Calculated properties

Crystal & System & Theory & Remark & Initial-state O 1s binding-energy shift (relative to its element's mean in the defect-free film) [eV] & Initial-state O 1s binding-energy shift (relative to the same atom without the defect) [eV] \\
\hline
a-InGaZnO (In:Ga:Zn = 3:2:1) & O atom (bonded to 2 In and 1 Ga; 3.18 Å from the defect) at an O vacancy (charge 0; the missing O was bonded to 1 In, 1 Ga and 1 Zn; nearest metals Zn at 2.1 Å, In at 2.3 Å, Ga at 2.5 Å, Ga at 2.6 Å and Zn at 3.2 Å) & r²SCAN & not checked against measurements; a learned potential made the glass; with the core hole its sign may differ & -0.18 & 0.06 \\
a-Ga-Zn-O (cation ratio Ga:Zn = 1:2) & O atom (bonded to 4 Zn; 2.72 Å from the defect) at interstitial H (charge -1; as H on metal; nearest metals Zn at 1.7 Å, Zn at 1.8 Å, Zn at 2.7 Å, Zn at 3.0 Å and Zn at 3.3 Å) & r²SCAN & not checked against measurements; a learned potential made the glass; usually not the lowest form at this charge; includes a lasting rearrangement of the glass; without the cell's charged background, about 0.2 eV higher per unit of positive charge; with the core hole its sign may differ & -0.05 & 0.01 \\
a-In-Ga-O (cation ratio In:Ga = 2:1) & O atom (bonded to 3 In and 1 Ga; 3.39 Å from the defect) at interstitial H (charge +1; as a hydroxyl; nearest metals In at 2.4 Å, In at 2.4 Å, In at 2.7 Å, Ga at 2.7 Å and Ga at 2.9 Å) & r²SCAN & not checked against measurements; a learned potential made the glass; without the cell's charged background, about 0.2 eV higher per unit of positive charge; with the core hole its sign may differ & 0.10 & 0.07 \\
a-InGaZnO (In:Ga:Zn = 3:1:1) & O atom (bonded to 2 In and 1 Ga; 3.68 Å from the defect) at an O vacancy with one H 3.6 Å away (charge -1; as H on metal; the missing O was bonded to 3 In; the metals nearest to the vacant site are Ga at 1.7 Å, In at 1.7 Å, In at 2.3 Å, In at 3.1 Å and In at 3.1 Å) & r²SCAN & not checked against measurements; a learned potential made the glass; it may ionize in a larger cell; metals trap two of the electrons, and in HSE06 such forms are almost never as stable as charge +1; without the cell's charged background, about 0.2 eV higher per unit of positive charge; with the core hole its sign may differ & -0.19 & -0.06 \\
a-InGaZnO (In:Ga:Zn = 1:3:2) & O atom (bonded to 2 Ga and 2 Zn; 3.27 Å from the defect) at an O vacancy with one H 3.9 Å away (charge -1; as H on metal; the missing O was bonded to 2 Ga and 1 Zn; the metals nearest to the vacant site are Zn at 1.2 Å, Ga at 1.8 Å, Ga at 2.2 Å, Zn at 3.1 Å and Zn at 3.6 Å) & r²SCAN & not checked against measurements; a learned potential made the glass; metals trap two of the electrons, and in HSE06 such forms are almost never as stable as charge +1; includes a lasting rearrangement of the glass; without the cell's charged background, about 0.2 eV higher per unit of positive charge; with the core hole its sign may differ & 0.24 & -0.25 \\
amorphous In-Zn oxide (In:Zn = 1:2) & O atom (bonded to 2 In and 2 Zn; 3.03 Å from the defect) at an O vacancy (charge +2; the missing O was bonded to 2 In and 2 Zn; nearest metals In at 2.4 Å, Zn at 2.5 Å, Zn at 2.7 Å, In at 2.8 Å and Zn at 2.9 Å) & r²SCAN & not checked against measurements; a learned potential made the glass; includes a lasting rearrangement of the glass; without the cell's charged background, about 0.2 eV higher per unit of positive charge; with the core hole its sign may differ & -0.12 & -0.08 \\
amorphous In2O3 & O atom (bonded to 3 In; 3.59 Å from the defect) at an O vacancy holding one H (charge +1; as H on metal; the missing O was bonded to 4 In; nearest metals In at 2.2 Å, In at 2.3 Å, In at 2.3 Å, In at 2.6 Å and In at 3.9 Å) & r²SCAN & not checked against measurements; a learned potential made the glass; without the cell's charged background, about 0.2 eV higher per unit of positive charge; with the core hole its sign may differ & -0.05 & 0.04 \\
amorphous Ga-Zn oxide (Ga:Zn = 2:1) & O atom (bonded to 1 Ga and 3 Zn; 3.83 Å from the defect) at an O vacancy (charge 0; the missing O was bonded to 3 Ga; nearest metals Ga at 1.6 Å, Ga at 1.7 Å, Zn at 3.4 Å, Zn at 3.4 Å and Ga at 3.5 Å) & r²SCAN & not checked against measurements; a learned potential made the glass; includes a lasting rearrangement of the glass; with the core hole its sign may differ & 0.44 & 0.10 \\
amorphous In-Ga oxide (In:Ga = 1:5) & O atom (bonded to 1 In and 2 Ga; 2.51 Å from the defect) at an O vacancy (charge +2; the missing O was bonded to 1 In and 2 Ga; nearest metals Ga at 2.4 Å, Ga at 2.6 Å, In at 2.6 Å, In at 3.0 Å and Ga at 3.1 Å) & r²SCAN & not checked against measurements; a learned potential made the glass; includes a lasting rearrangement of the glass; without the cell's charged background, about 0.2 eV higher per unit of positive charge; with the core hole its sign may differ & 0.09 & -0.12 \\
a-InGaZnO (In:Ga:Zn = 1:3:6) & O atom (bonded to 1 In, 1 Ga and 2 Zn; 3.78 Å from the defect) at an O vacancy (charge +2; the missing O was bonded to 4 Zn; nearest metals Zn at 2.1 Å, Zn at 2.6 Å, Zn at 2.8 Å, Zn at 2.9 Å and Ga at 3.5 Å) & r²SCAN & not checked against measurements; a learned potential made the glass; without the cell's charged background, about 0.2 eV higher per unit of positive charge; with the core hole its sign may differ & 0.44 & 0.14 \\
a-InGaZnO (In:Ga:Zn = 2:3:1) & O atom (bonded to 1 In and 2 Ga; 2.30 Å from the defect) at interstitial H (charge +1; as a hydroxyl; nearest metals Ga at 2.3 Å, Ga at 2.6 Å, In at 2.6 Å, In at 3.0 Å and Ga at 3.0 Å) & r²SCAN & not checked against measurements; a learned potential made the glass; without the cell's charged background, about 0.2 eV higher per unit of positive charge; with the core hole its sign may differ & 0.50 & 0.04 \\
amorphous Ga-Zn oxide (Ga:Zn = 5:1) & O atom (bonded to 2 Ga and 1 Zn; 3.79 Å from the defect) at an O vacancy with one H 4.0 Å away (charge +1; as H on metal; the missing O was bonded to 3 Ga; the metals nearest to the vacant site are Ga at 1.7 Å, Ga at 2.1 Å, Ga at 2.4 Å, Ga at 3.0 Å and Ga at 3.4 Å) & r²SCAN & not checked against measurements; a learned potential made the glass; includes a lasting rearrangement of the glass; without the cell's charged background, about 0.2 eV higher per unit of positive charge; with the core hole its sign may differ & -0.41 & -0.26 \\